Calculated properties

Q: What does rev-vdW-DF2 give for ML SnS$_2$ atop polar ML CuGaP$_2$Se$_6$ (√3×√3-on-1×1 heterostructure, rotation angle θ = 30°, misfit strain in the polar layer, which is polarized toward the SnS$_2$ on its Cu-containing side) (remark: not checked against measurements)?
A: The electrostatic potential difference (top vacuum minus bottom vacuum) is 0.023 V.

Q: What does HSE06-D3(BJ) on r²SCAN+rVV10 geometries give for monolayer H-MoTe2 on a polar monolayer of α-In2Se3-type Ga2Te3 (2×2 on √3×√3 cells, rotated by 30°, the polar layer strained to fit, the polar layer's dipole towards H-MoTe2, which lies on its fourfold side) (remark: not checked against measurements)?
A: The electrostatic potential difference (top vacuum minus bottom vacuum) is 0.881 V.

Q: What does GGA-PBEsol give for a GaInSeTe$_2$ monolayer of the α-In$_2$Se$_3$ structure type, stacked Te-Ga-Se-In-Te upward from the bottom (reversed state with the fourfold cation uppermost, in-plane lattice held at the polar value, polar state having the fourfold cation beneath) (remark: not checked against measurements)?
A: The electrostatic potential difference (top vacuum minus bottom vacuum) is 0.808 V.

Task: estimate the r²SCAN+rVV10 result for 1L-Bi$_2$Se$_3$ on polar 1L α-In$_2$Se$_3$ (1×1/1×1 stacking, polar layer strained to match, polarization pointing toward Bi$_2$Se$_3$ on its tetrahedral side) (remark: not checked against measurements).
Answer: electrostatic potential difference (top vacuum minus bottom vacuum) 1.294 V

Task: estimate the rev-vdW-DF2 result for a monolayer of PtSe$_2$ atop a polar In$_2$Te$_3$ monolayer isostructural with α-In$_2$Se$_3$ (2×2 overlayer on a (√3×√3)R30° polar substrate strained to fit, octahedral side up, substrate P↓ (away from PtSe$_2$)) (remark: not checked against measurements).
Answer: electrostatic potential difference (top vacuum minus bottom vacuum) -0.958 V

Task: estimate the HSE06-D3(BJ) on r²SCAN+rVV10 geometries result for a monolayer of ZrSe$_2$ atop a polar In$_2$S$_3$ monolayer isostructural with α-In$_2$Se$_3$ ((1×1)/(1×1) heterostructure, polar layer lattice-matched by strain and polarized away from the ZrSe$_2$ on its six-coordinate side) (remark: not checked against measurements).
Answer: electrostatic potential difference (top vacuum minus bottom vacuum) -1.684 V

Q: What does HSE06-D3(BJ) on r²SCAN+rVV10 geometries give for ML PtSe$_2$ atop polar ML CuGaP$_2$Se$_6$ (√3×√3-on-1×1 heterostructure, rotation angle θ = 30°, misfit strain in the polar layer, which is polarized toward the PtSe$_2$ on its Cu-containing side) (remark: not checked against measurements)?
A: The electrostatic potential difference (top vacuum minus bottom vacuum) is 0.275 V.